Computed values

Cu2CdTiTe4 [I-42m] | PET-OMat-S (machine-learned potential) | incompressibility: 47 GPa
Nb2WGe2 [P4/mbm, #127] | PET-OMat-S (machine-learned potential) | incompressibility: 186 GPa
BaSrSbBr [R3m] | SevenNet-0 (machine-learned potential) | incompressibility: 24 GPa
MgGa2 [I4/mmm, #139] | DFT-PBEsol | incompressibility: 54 GPa
Ba2ZrNbO6 [P4/mmm] | SevenNet-l3i5 (machine-learned potential) | incompressibility: 153 GPa
ScTi3N4 [P6_3/mmc, #194], lattice parameters set to YTi3N4 values | DFT-r2SCAN | incompressibility: 208 GPa
Y5P4Sb [R-3m, #166] | PET-OMAD-S (machine-learned potential) | incompressibility: 81 GPa
HfVSe3Te [P3m1, #156], lattice parameters set to HfTaSe3Te values | rVV10 | incompressibility: 29 GPa